Computed values

rev-vdW-DF2 predicts that NH2N(a) → NH2(a) + N(a) on the Mo(110) facet has a length of the breaking N-N bond at the TS of 1.81 Å, a ν_imag of the transition state (magnitude, slab frozen) of 553 1/cm, a Bader charge on the adsorbate in the transition state (net) of -1.07 e and a ZPE difference between transition state and initial state of -0.09 eV. rev-vdW-DF2 predicts that CH3N(CH)NH2* → CH3NCH* + NH2* on Rh(111) has a length of the breaking N-N bond at the TS of 1.87 Å, a ν_imag of the transition state (magnitude, slab frozen) of 376 1/cm, a Bader charge on the adsorbate in the transition state (net) of -0.22 e and a ZPE difference between transition state and initial state of -0.08 eV. rev-vdW-DF2 predicts that the reaction N2H4* → 2 NH2* on Ru(10-15) has a length of the breaking N-N bond at the TS of 1.81 Å, a ν_imag of the transition state (magnitude, slab frozen) of 488 1/cm, a Bader charge on the adsorbate in the transition state (net) of -0.05 e and a ZPE difference between transition state and initial state of -0.10 eV.